| Crystal | System | Theory | Remark | Ground-state IAO charge of Si [e] |
|---|---|---|---|---|
| SiO2/Si(111) interface | Si atom (bonded to 3 Si at 2.33 to 2.34 Å; 0.0 Å from the defect's centre; 0.8 Å into the Si from the interface) at a Si dangling bond (backed by three Si, a centre of the Pb family) (charge 0; spin moment 1 μB; 0.8 Å into the Si from the interface) in a stack | HSE06 | one small model of the interface | -0.01 |